First-principles data

Cu3InO2 [P2], (001) plane strained biaxially by +3.6%, remaining dimensions unchanged / B3LYP / computed Eg^dir 1.326 eV
ordered W0.75Mo0.25O3 [I4mm], at 2 GPa / WC / computed Eg^dir 0.340 eV